First-principles data

HSE06 hybrid DFT run on MnPd5As (#123), As-site Ge, substituted fraction x = 1/4 finished: density of states within about 0.4 eV of the Fermi level = 0.243 states/eV per atom, spin polarisation near the Fermi level = 16.76 %, net spin moment of the cell = 18.62 μB, largest spin moment on one atom = 4.531 μB